{"formula": "tetragonal LaRuNiAs2", "sg": "P4/nmm, tetragonal", "case": "(100) surface plane, slab thickness = 4.2 Å", "xc": "PBEsol", "surface energy [J/m²]": 1.33}
{"formula": "monoclinic CrIrNi", "sg": "P21/m, monoclinic", "case": "(010) surface plane, slab thickness = 6.2 Å", "xc": "HSE06", "remark": "doubtful: it includes the strain energy of another functional's geometry", "surface energy [J/m²]": 2.64}
{"formula": "trigonal AgMnSe2", "sg": "P-3m1, trigonal", "case": "(10-10) surface plane, slab thickness = 9.8 Å", "xc": "r2SCAN", "surface energy [J/m²]": 0.41}
{"formula": "Li2O", "sg": "Fm-3m", "case": "(110) surface, 4.9 Å film", "xc": "PBEsol", "surface energy [J/m²]": 1.05}
{"formula": "monoclinic Y6GeTe3Se2", "sg": "C2/m, monoclinic", "case": "(010) surface plane, slab thickness = 18.6 Å", "xc": "HSE12s", "remark": "doubtful: it includes the strain energy of another functional's geometry", "surface energy [J/m²]": 0.80}
{"formula": "rhombohedral RuCoNi2", "sg": "R-3m, rhombohedral", "case": "(11-20) surface plane, slab thickness = 5.1 Å", "xc": "PET-OMat-S (machine-learned potential)", "surface energy [J/m²]": 2.36}
{"formula": "cubic SmH2", "sg": "Fm-3m, cubic", "case": "(311) surface plane, slab thickness = 8.2 Å", "xc": "MACE-MPA-0 (machine-learned potential)", "surface energy [J/m²]": 1.37}
{"formula": "cubic CaMgAgGa", "sg": "F-43m, cubic", "case": "(110) surface plane, slab thickness = 7.3 Å", "xc": "HSEsol", "remark": "doubtful: it includes the strain energy of another functional's geometry", "surface energy [J/m²]": 0.80}
{"formula": "monoclinic Pb3S2Se", "sg": "P21/m, monoclinic", "case": "(010) surface plane, slab thickness = 12.0 Å", "xc": "HSE06", "surface energy [J/m²]": 0.10}
{"formula": "orthorhombic ordered MnP0.5As0.5", "sg": "Pmn21, orthorhombic", "case": "(100) surface plane, slab thickness = 9.7 Å", "xc": "MACE-MPA-0 (machine-learned potential)", "surface energy [J/m²]": 1.40}
{"formula": "hexagonal GdCuGe", "sg": "P63/mmc, hexagonal", "case": "(11-20) surface plane, slab thickness = 6.3 Å", "xc": "r2SCAN", "surface energy [J/m²]": 1.61}
{"formula": "Sc7Rh2Se2", "sg": "Imm2", "case": "(010) surface, 14.0 Å film", "xc": "vdW-DF3-opt2", "remark": "doubtful: it includes the strain energy of another functional's geometry", "surface energy [J/m²]": 1.91}
{"formula": "tetragonal Rh2Pt3", "sg": "I4/mmm, tetragonal", "case": "(110) surface plane, slab thickness = 3.9 Å", "xc": "PBEsol", "surface energy [J/m²]": 2.44}
{"formula": "cubic RbNa2Bi", "sg": "Fm-3m, cubic", "case": "(110) surface plane, slab thickness = 16.9 Å", "xc": "PBEsol", "surface energy [J/m²]": 0.31}
{"formula": "Zr6RuIn", "sg": "R-3", "case": "(10-10) surface, 9.3 Å film", "xc": "GAM", "remark": "doubtful: it includes the strain energy of another functional's geometry", "surface energy [J/m²]": 1.99}
{"formula": "trigonal Pt3NiAl5", "sg": "P3m1, trigonal", "case": "(11-20) surface plane, slab thickness = 4.1 Å", "xc": "PET-OMat-S (machine-learned potential)", "surface energy [J/m²]": 1.24}